Calculated properties

| Compound | Method | Remark | Interlayer mass-transport rate per path, exchange mechanism, downward, at 25 °C [s⁻¹] | Interlayer mass-transport rate per path, exchange mechanism, downward, at 100 °C [s⁻¹] | Interlayer mass-transport rate per path, exchange mechanism, downward, at 250 °C [s⁻¹] | Interlayer mass-transport rate per path, exchange mechanism, downward, at 400 °C [s⁻¹] |
|---|---|---|---|---|---|---|
| single Au adatom at a close-packed step on the Ag(100) surface | transition-state theory on r²SCAN+rVV10 | this method missed its lab check on barriers; the prefactor is assumed, and may be tenfold off | 7500 | 370000 | 3.1e+07 | 3.6e+08 |